DFT results

Formula	Space group	Case	Functional	Remark	Formation energy [eV per atom]	measured
Hf3ZrN2	Cc	-	LDA	doubtful: it includes the strain energy of another functional's geometry	-1.7	-
NbMoN2	P3m1	-	LDA	doubtful: it includes the strain energy of another functional's geometry	-0.8	-
AuGaSe2	P-3m1	-	PBEsol	-	-0.1	-
ordered EuS₀.₅Se₀.₅	R-3m, rhombohedral	-	SevenNet-0 (machine-learned potential)	-	-2.1	-
VC	P63/mmc	started as NiAs type	LDA	-	-0.3	VC (Fm-3m): formation enthalpy = -100.83 kJ/mol (298 K)
cubic double perovskite barium iron molybdate	-	-	LDA	doubtful: it includes the strain energy of another functional's geometry	-2.8	-
manganese(II) bromide	C2/m, monoclinic	-	rev-vdW-DF2	-	-1.0	MnBr2 (P-3m1): formation enthalpy = -379.4 kJ/mol, or -1.311 eV/atom (298 K)
cesium copper fluoride Cs₃CuF₅	P4/mbm, tetragonal	-	r2SCAN	-	-2.6	-
Hf3N4	I-43d	-	PET-OMAD-S (machine-learned potential)	-	-1.6	-
antimony tetroxide	I4₁/amd, tetragonal	-	MACE-MPA-0 (machine-learned potential)	-	-1.3	Sb2O4 (phase not stated): formation enthalpy = -895.81 kJ/mol (298 K)
MnGa	Pm-3m	-	PET-OMat-S (machine-learned potential)	-	-0.1	-
Li-Ag compound LiAg₇	Fm-3m, cubic	-	PBEsol	-	-0.1	-